Simulation summary

| Crystal | System | Theory | Remark | Result |
|---|---|---|---|---|
| B diffusion along the Σ13 (431)[-111] symmetric tilt grain boundary in bcc W | - | r2SCAN meta-GGA | this method missed its lab check | migration barrier of the interstitial B (along [-111]) 0.95 eV; migration barrier of the interstitial B (along [2-57]) 3.20 eV |
| boron diffusion along the coincidence-site-lattice interface between rhodium (111) and titanium-terminated TiN(111) | matched at 16:13 surface cells, rotated by 13.9°, TiN strained by -0.4% and -0.4% | DFT (PBEsol) | the same calculation in r2SCAN missed its lab check; an idealized interface | migration barrier of the interstitial B (along [-101]) 2.03 eV; migration barrier of the interstitial B (along [1-21]) 2.03 eV |
| B diffusion along the coincidence interface of Cu(111) with N-terminated WC-type TaN(0001) | matched at 4:3 surface cells, rotated by 30°, TaN strained by -0.6% and -0.6% | RPBE | the same calculation in r2SCAN missed its lab check; an idealized interface | migration barrier of the interstitial B (along [-101]) 0.82 eV; migration barrier of the interstitial B (along [1-21]) 0.82 eV |
| B transport along the coincidence interface of Mo(110) with TiN(111), Ti-terminated | matched at 14:13 surface cells, rotated by 0.8°, TiN strained by 0.2% and -2.7% | DFT (PBEsol) | the same calculation in r2SCAN missed its lab check; an idealized interface | migration barrier of the interstitial B (along [-111]) 2.22 eV; migration barrier of the interstitial B (along [1-12]) 2.22 eV |